First-principles data

Task: estimate the r²SCAN result for cubic MnTi₃N₄ (manganese titanium nitride) (Pm-3m, no. 221).
Answer: bulk elastic modulus 266 GPa

Q: What does r2SCAN+rVV10 with HSE06 band edges give for Fd-3m Si(110) on F-43m InSb(110)?
A: The valence-band offset (film minus the substrate) is 0.00785 eV and the conduction-band offset (film minus the substrate) is 1.03 eV.
In experiments on the interface of Si with InSb, the valence band offset is 0 eV (in size, Si overlayer on InSb substrate, photoemission) and the conduction band offset is 0.94 eV (Si's edge is the higher, (110) face, amorphous Si on InSb(110), photoemission).

Q: What does r2SCAN+rVV10 with HSE06 band edges give for AgAlSe₂(101) with a LiF(100) overlayer?
A: The valence-band offset (film minus the substrate) is -5.26 eV and the conduction-band offset (film minus the substrate) is 4.27 eV.

Task: estimate the r2SCAN+rVV10 result for Na₂S(111) with a RbF(100) overlayer.
Answer: work per unit area to separate the interface into two free surfaces 0.405 J/m^2, shortest interfacial contact distance 2.27 angstrom and dipole potential step across the interface -1.23 eV

Task: estimate the LDA result for the (041) surface of TmNi2RuBe2 (Cmmm) (no spin).
Answer: specific surface energy 2.57 J/m^2

Task: estimate the r2SCAN+rVV10 with HSE06 band edges result for cubic ZrO₂(111) with a BaF₂(111) overlayer.
Answer: valence-band offset (film minus the substrate) -2.52 eV and conduction-band offset (film minus the substrate) 1.32 eV

Q: What does r²SCAN give for rhombohedral TiVC₂ (titanium vanadium carbide) (R-3m, no. 166)?
A: The enthalpy of formation is -0.77 eV atom⁻¹.

Q: What does r2SCAN+rVV10 with HSE06 band edges give for Fm-3m Ag(111) on Pnma NaMgF3(101) (remark: this method failed a lab check: a barrier's change between two metals on one substrate)?
A: The electron injection barrier is 3.65 eV and the hole injection barrier is 5.96 eV.